rev-vdW-DF2 gives the (001) surface of Co in Fm-3m (12.1 Å film) a DOS within ~0.2 eV of EF of 1.184 states/eV per atom, a spin polarization around the Fermi energy of -74.53 % and a largest atomic spin magnetic moment of 1.794 μ_B.

DFT-PBE gives the (001) facet of ε-dititanium nitride in P42/mnm (9.1 Å thick film) a DOS within ~0.2 eV of EF of 0.911 states/eV per atom.

PW91 predicts that the (111) surface of L12 LaTl3 in Pm-3m (5.5 Å film) has a DOS within ~0.2 eV of EF of 0.656 states/eV per atom.

DFT-PBE predicts that the (010) facet of orthorhombic W2Mo in Fmmm (11.3 Å thick film) has a DOS within ~0.2 eV of EF of 0.729 states/eV per atom.

DFT-PBEsol predicts that orthorhombic titanium monosilicide in Cmmm has a DOS within ~0.2 eV of EF of 0.568 states/eV per atom.

DFT-r2SCAN gives orthorhombic PtCo2Si6 in Immm a DOS within ~0.2 eV of EF of 0.268 states/eV per atom.

vdW-DF-cx predicts that the (010) surface of Pd5PtGe3 in Amm2 (5.8 Å film) has a DOS within ~0.2 eV of EF of 0.307 states/eV per atom.

DFT-PBE gives a thin (001)-oriented layer of CoPd (t_film ≈ 9 Å, surface ∥ parent {311}_cubic, outermost Pd → Pt) a DOS within ~0.2 eV of EF of 1.135 states/eV per atom, a spin polarization around the Fermi energy of -73.07 % and a largest atomic spin magnetic moment of 1.991 μ_B.